Calculations on H2S on the fluorinated (0001) surface of wurtzite ZnO, bridging F density 5.6 nm⁻² (coverage 0.92 per nm², intact) with r2SCAN+rVV10 (remark: the slab has an unscreened polarization field; at best metastable, as a reacted form is lower in r2SCAN+rVV10) yield a shortest S-Zn bond length between adsorbate and surface of 2.46 angstrom, a closest H···F hydrogen-bonding contact, adsorbate S-H as donor of 2.10 angstrom and a largest change in S-H bond length on adsorption of 0.014 angstrom.